First-principles data

[PBEsol on HSE06 geometries] wurtzite GaN (P6₃mc), substitutional As impurity at the N site adjacent to a vacancy on the N sublattice, charge 0, spin 1/2, about Cs symmetry, nucleus: Ga with 4 N at 1.92 to 1.94 Å, 6.19 Å from the atom with the most spin (remark: the isotropic part lacks core polarization): gallium-69 contact hyperfine constant = 65.9 MHz, ⁶⁹Ga anisotropic hyperfine parameter b (A∥ = a + 2b) = 5.13 MHz